Calculated properties

Task: estimate the HSE06 result for cubic RuAgZn$_2$ in Fm-3m, no. 225.
Answer: elastic modulus C$_{44}$ 92.60 GPa, Poisson's ratio from the Hill-averaged bulk and shear moduli 0.307, polycrystalline longitudinal sound velocity 4.900 km s⁻¹, polycrystalline transverse sound velocity 2.587 km s⁻¹ and Debye characteristic temperature from elastic data 354.8 K

Task: estimate the PET-OMat-S (machine-learned potential) result for tetragonal LaRhGe in I4$_1$md, no. 109.
Answer: volume per atom 22.9 Å³/atom

Task: estimate the HSE06 result for monoclinic Ge$_2$SnTe$_3$S in Cm, no. 8.
Answer: volume per atom 29.3 Å³/atom

Task: estimate the LDA result for orthorhombic Ti$_2$HfC$_3$ in Immm, no. 71.
Answer: volume per atom 10.5 Å³/atom